First-principles data

1. manganese nickel tin nitride (MnNi2SnN) (space group P4/mmm, no. 123): HSEsol net spin moment 0.55 μ_B/atom
2. Sc3Mn2Zn (space group P4/mmm): AM05 net spin moment 0.58 μ_B/atom